Calculated properties

| Compound | Case | Functional | Remark | Activation energy from the adsorbed state [eV] | Transition-state level, with the zero of energy at the separated reactants [eV] |
|---|---|---|---|---|---|
| methylated amorphous SiO2 (a model of SiOCH), with 2.8 Si-CH3 and 1.4 OH per nm², carrying the product of O-H* + Ru(cymene)(chd) → O-Ru(cymene)(chd·H)* | reaction Ru(cymene)(chd·H)* + H2 → RuH(cymene)* + chd·H2, 1.45 nm² cell | optB88-vdW//r2SCAN+rVV10 | not checked against measurements; a higher saddle may lie on the way; a lower path may exist; one patch of a glass that a learned potential made; the slab may have a lower form | 0.74 | 0.63 |